With DFT (r2SCAN), we obtain for a neutral Mo-on-Al antisite in MoNi6Al [P4/mmm] (32-atom cell) a mean outward relaxation of the nearest neighbours around the defect of -0.004 Å and a largest displacement of a host atom of 0.007 Å. Calculations on a neutral vacant Ta site (Va_{Ta}) in TaFeCo4 [F-43m, cubic] (periodic cell with 24 atoms) with DFT (PBEsol) yield a mean outward relaxation of the nearest neighbours around the defect of -0.032 Å and a largest displacement of a host atom of 0.049 Å. Calculations on a neutral P-on-Al antisite (site 1 of 6) in Al6P3AsSb2 [P3m1] (48-atom cell) with hybrid DFT (HSE06) yield a mean outward relaxation of the nearest neighbours around the defect of 0.062 Å and a largest displacement of a host atom of 0.085 Å. Calculations on a neutral vacant Ni site (Va_{Ni}) in PdNi2S4 [I41/amd, tetragonal] (periodic cell with 28 atoms) with DFT (r2SCAN) yield a mean outward relaxation of the nearest neighbours around the defect of 0.025 Å and a largest displacement of a host atom of 0.051 Å.